Crystal, Theory, Remark, Result
interface of AlxGa1−xN (x = 0.625) with AlxGa1−xN (x = 0.75) grown on AlN(10−10), HSE06 + SOC, -, conduction band offset (Al0.75Ga0.25N relative to Al0.625Ga0.375N) 0.153 eV; computed band gap of Al0.625Ga0.375N 4.71 eV; computed band gap of Al0.75Ga0.25N 4.99 eV
interface of InxAl1−xP (x = 0.0625) with InxGa1−xP (x = 0.375) grown on In0.375Ga0.625P(001), HSE06 + SOC, -, conduction band offset (In0.375Ga0.625P relative to In0.0625Al0.9375P) 0.487 eV; valence band offset (In0.0625Al0.9375P relative to In0.375Ga0.625P) -0.442 eV; computed band gap of In0.0625Al0.9375P 2.01 eV; computed band gap of In0.375Ga0.625P 2.06 eV
interface of ZnxMg1−xS (x = 0.375) with ZnS grown on ZnS(001), HSE06 + SOC, -, conduction band offset (ZnS relative to Zn0.375Mg0.625S) -0.0827 eV; valence band offset (Zn0.375Mg0.625S relative to ZnS) -0.521 eV; computed band gap of Zn0.375Mg0.625S 3.99 eV; computed band gap of ZnS 3.39 eV
interface of In0.125Al0.1875Ga0.6875N with GaN grown on GaN(10−10), HSE06 + SOC, -, conduction band offset (GaN relative to In0.125Al0.1875Ga0.6875N) 0.128 eV; computed band gap of In0.125Al0.1875Ga0.6875N 3.02 eV; computed band gap of GaN 3.22 eV
interface of InxGa1−xAs (x = 0.125) with GaAs1−xSbx (x = 0.375) grown on In0.125Ga0.875As(001), HSE06 + SOC, -, conduction band offset (GaAs0.625Sb0.375 relative to In0.125Ga0.875As) 0.248 eV; valence band offset (In0.125Ga0.875As relative to GaAs0.625Sb0.375) -0.466 eV; computed band gap of In0.125Ga0.875As 1.05 eV; computed band gap of GaAs0.625Sb0.375 0.833 eV
GaAs0.375Sb0.625/In0.4375Al0.375Ga0.1875As0.75Sb0.25 on GaAs0.375Sb0.625(001), HSE06 + SOC, -, conduction band offset (In0.4375Al0.375Ga0.1875As0.75Sb0.25 relative to GaAs0.375Sb0.625) -0.0510 eV; valence band offset (GaAs0.375Sb0.625 relative to In0.4375Al0.375Ga0.1875As0.75Sb0.25) 0.325 eV; computed band gap of GaAs0.375Sb0.625 0.616 eV; computed band gap of In0.4375Al0.375Ga0.1875As0.75Sb0.25 0.891 eV
interface of BaSnO3 with BaxPb1−xSnO3 (x = 0.5) grown on YInO3(001), a dielectric-dependent hybrid + SOC, this method failed a lab check: barrier for electrons, conduction band offset (Ba0.5Pb0.5SnO3 relative to BaSnO3) 0.200 eV
interface of AlxGa1−xAs (x = 0.625) with InxAl1−xP (x = 0.4375) grown on GaAs(001), HSE06 + SOC, -, conduction band offset (In0.4375Al0.5625P relative to Al0.625Ga0.375As) -0.257 eV; valence band offset (Al0.625Ga0.375As relative to In0.4375Al0.5625P) 0.479 eV; computed band gap of Al0.625Ga0.375As 1.95 eV; computed band gap of In0.4375Al0.5625P 2.18 eV